First-principles data

Task: estimate the PBEsol on r2SCAN+rVV10 geometries result for perovskite CaTiO$_3$:Sr,Hf (6 Sr_Ca + 6 Hf_Ti per 8 f.u.) (one quasi-random cell, stress-free, space group P1, pseudocubic axes a ≤ b ≤ c) (remark: not checked against measurements).
Answer: mean Born effective charge of Ca along a 2.52 e, mean Born effective charge of Ca along b 2.51 e, mean Born effective charge of Ca along c 2.51 e, mean Born effective charge of Sr along a 2.48 e, mean Born effective charge of Sr along b 2.50 e and mean Born effective charge of Sr along c 2.58 e